Calculated properties

compound  symmetry  theory  magnetic moment [μB/atom]
KCdP7  P321  r2SCAN  0.00